Calculated properties

## Pb2Cd2SnSe5 [P1]
PBEsol results
average volume per atom: 25.5 Å3/atom

## TiSiO4 [Pmmm], -2% biaxial strain in the (001) plane
PBEsol results
frequency of the lowest Γ-point optical mode (negative values denote imaginary frequencies): 68.08 cm⁻¹

## ScAl3P4S12Se4 [P1]
r2SCAN results
directionally averaged hole effective mass (harmonic mean): 1.725 m0
median of the energy distribution of optical transitions: 6.156 eV

## PbMg2SeTe2 [Cm], same cell size and shape as PbCd2SeTe2
r2SCAN results
directionally averaged hole effective mass (harmonic mean): 0.771 m0